Calculated properties

the reaction Rh(acac)3(g) + 24 H2O(g) → Rh(s) + 15 CO2(g) + 69/2 H2(g) (acac: acetylacetonate) was studied in ωB97M-V with measured sublimation enthalpies (remark: this method missed its lab check), where its ΔH(298 K) of reaction equals 10.97 eV.
Within ωB97M(2) with measured sublimation enthalpies, the reaction Mo(N(CH3)2)4(g) → Mo(s) + 4 CH3NCH2(g) + 2 H2(g) (remark: the same calculation in ωB97M-V missed its lab check) is found to have a ΔH(298 K) of reaction of 2.33 eV.
ruthenium deposition via Ru(CO)4(g) → Ru(s) + 4 CO(g) was studied in ωB97M-V with measured sublimation enthalpies (remark: this method missed its lab check), where its ΔH(298 K) of reaction equals 0.10 eV.
Within ωB97M-V with measured sublimation enthalpies, the process IrH(PF3)4(gas) + 1/8 (CH3)3CNH2(gas) → Ir(solid) + 4 PF3(gas) + 1/2 CH4(gas) + 1/8 NH3(gas) (remark: this method missed its lab check) is found to have a ΔH(298 K) of reaction of 2.07 eV.
the net deposition reaction NbBr5 (g) + 13⁄2 SiH2I2 (g) -> NbSi2 (s) + 5⁄4 SiBr4 (g) + 13⁄4 SiI4 (g) + 13⁄2 H2 (g) was studied in ωB97M-V with measured sublimation enthalpies and rev-vdW-DF2's formation energy of the solid (remark: this method missed its lab check), where its ΔH(298 K) of reaction equals -3.32 eV.